DFT results

HSE06 run on cubic Pb3SnTe4 [Pm-3m, #221] (remark: without spin-orbit coupling) finished: calculated energy band gap = 0.36 eV
G0W0 with spin-orbit coupling run on orthorhombic Ca2MgTeSe2 [Immm, #71] finished: calculated energy band gap = 3.27 eV
HSE06 run on Ca2Ge7O16 [P-4b2] finished: calculated energy band gap = 5.08 eV [lab value: optical gap = 5.5 eV (powder, diffuse reflectance)]
HSE06 run on Y3O4F [C2/m] finished: calculated energy band gap = 5.80 eV